First-principles data

rock-salt cadmium monoxide / r²SCAN0 / high-frequency dielectric constant: 4.71; vs measured: electronic permittivity = 5.3 (cubic)
chalcopyrite silver gallium disulfide / r2SCAN meta-GGA / high-frequency dielectric constant: 6.20; vs measured: electronic permittivity = 5.7 (chalcopyrite)
orthorhombic praseodymium scandium oxide / revPBE+D3 / high-frequency dielectric constant: 4.91
columbite-type calcium metaniobate / RPBE / high-frequency dielectric constant: 4.52
chalcopyrite cadmium tin diphosphide in I4̄2d, structure relaxed with r2SCAN+rVV10 / HSE06 hybrid DFT (remark: on the structure from r²SCAN+rVV10) / high-frequency dielectric constant: 9.74; vs measured: electronic permittivity = 10 (chalcopyrite, 300 K, unpolarized, infrared)
Ba₂ZnSi₂O₇ in C2/c / r2SCAN meta-GGA / high-frequency dielectric constant: 2.99
NaCl-type strontium monosulfide / DFT (PBE) / high-frequency dielectric constant: 4.63; vs measured: electronic permittivity = 4.4 (rock-salt)
BaNd2Ti3O10 in P21/m / r²SCAN+D3 (remark: it relaxed far from the starting structure) / high-frequency dielectric constant: 4.91